{"compound": "Tc3C2", "space_group": "Cmcm", "method": "DFT-r2SCAN", "average volume per atom [Å^3/atom]": 10.8}
{"compound": "Ni3Se4", "space_group": "Fd-3m", "system": "(100) surface, slab: large", "method": "DFT-r2SCAN", "r²SCAN ΔE_ads(O) [eV]": 1.87, "OOH adsorption energy using the regularized-restored SCAN (r²SCAN) functional [eV]": 4.19, "r2SCAN adsorption energy of O relative to that of OOH [eV]": -2.32}